Calculated properties

At the HSE06 level, tetragonal Zn₂Ta₂NF₁₁ (P4/mmm) shows a calculated VBM–CBM gap of 5.44 eV.

According to HSE06, triclinic Li₃As₄O₁₂ (P1̄) has a calculated VBM–CBM gap of 4.50 eV.

At the r²SCAN level, tetragonal Mg₂₄HgZn₇O₃₂ (P4/mmm) shows a calculated VBM–CBM gap of 2.78 eV.

At the r²SCAN level, monoclinic Mg₂Ga₂Al₄O₁₁ (C2/m) shows a calculated VBM–CBM gap of 4.15 eV.

At the HSE06 level, trigonal ordered Cd₀.₅Zn₀.₅ZrN₂ (P3m1) shows a calculated VBM–CBM gap of 2.87 eV.

At the r²SCAN level, hexagonal LiBaP (P6₃/mmc) shows a calculated VBM–CBM gap of 1.37 eV.

At the r²SCAN level, Cu3In5Sb2S6 (I-43m) shows a calculated VBM–CBM gap of 0.26 eV.

According to HSE06, orthorhombic Ba₆Cu₄Sc₃InO₁₀Se₄ (Amm2) has a calculated VBM–CBM gap of 2.65 eV.